Calculated properties

r²SCAN run on ordered SrIn₁.₅Al₀.₅ (space group #8) finished: V/N = 28.6 Å3/atom
r2SCAN+rVV10 run on C₁₃H₂₂O₅ (space group #2) finished: V/N = 7.7 Å3/atom
r²SCAN run on Lu₃Rh₉Sn₃Si₂ (space group #189) finished: V/N = 16.5 Å3/atom
r2SCAN+rVV10 run on CuTaPS₅ (space group #2) finished: V/N = 21.1 Å3/atom
r²SCAN run on YbAl₂C₂ (space group #164) finished: V/N = 12.6 Å3/atom
r²SCAN run on Co4RhAl5 (space group P4/mmm) finished: V/N = 11.8 Å3/atom
r²SCAN run on Sr2GaGe6 (space group C2/m) finished: V/N = 23.0 Å3/atom
r²SCAN run on ZrPdAl (space group #62) finished: V/N = 17.6 Å3/atom
r²SCAN run on ScPdCuSn (space group #216) finished: V/N = 16.9 Å3/atom
r²SCAN run on La₃Pt₂Sn₄ (space group #12) finished: V/N = 27.4 Å3/atom
r²SCAN run on Y₂Ni₄Ga₃ (space group #64) finished: V/N = 15.5 Å3/atom
r²SCAN run on LaEuPt2 (space group Amm2) finished: V/N = 24.8 Å3/atom
r²SCAN run on LaY2Mg3Ir3 (space group Amm2) finished: V/N = 21.1 Å3/atom
r²SCAN run on Ca₃Mg₄Zn₄ (space group #71) finished: V/N = 23.6 Å3/atom
r2SCAN+rVV10 run on In₆I₃BrCl₂ (space group #12) finished: V/N = 34.1 Å3/atom
r²SCAN run on Pd₆AuSn (space group #12) finished: V/N = 15.8 Å3/atom
r²SCAN run on SrPdZnGa (space group #160) finished: V/N = 22.8 Å3/atom
r²SCAN run on MgHfPdPt (space group #216) finished: V/N = 16.9 Å3/atom
r2SCAN+rVV10 run on LiPtBr4 (space group P21/c) finished: V/N = 24.9 Å3/atom
r²SCAN run on La₅MgCo₂ (space group #71) finished: V/N = 29.1 Å3/atom
r2SCAN+rVV10 run on BaHfSe₃ (space group #63) finished: V/N = 29.2 Å3/atom
r2SCAN+U run on CsCr(AsO4)2 (space group C2/m) finished: V/N = 16.0 Å3/atom
r2SCAN+rVV10 run on Tl₅US₅ (space group #12) finished: V/N = 28.6 Å3/atom
r²SCAN run on Mg₂HfRh₅B₂ (space group #127) finished: V/N = 13.6 Å3/atom
r²SCAN run on Sr₃Cu₃Zn₈ (space group #71) finished: V/N = 19.9 Å3/atom
r²SCAN run on Cs₂VOF₅ (space group #107) finished: V/N = 20.2 Å3/atom
r²SCAN run on Ca4NdO(BO3)3 (space group Cm) finished: V/N = 12.7 Å3/atom
r²SCAN run on ordered NiSb₁.₅As₀.₅ (space group #6) finished: V/N = 19.9 Å3/atom
r²SCAN run on W₂CrAl (space group #71) finished: V/N = 14.7 Å3/atom
r²SCAN run on Ti₂Pd₄Pt (space group #12) finished: V/N = 15.0 Å3/atom
r2SCAN+U run on Co₂Mn₃Cr(PO₄)₆ (space group #1) finished: V/N = 11.6 Å3/atom
r2SCAN+rVV10 run on ordered LaTe₀.₂₅S₀.₇₅ (space group #194) finished: V/N = 27.3 Å3/atom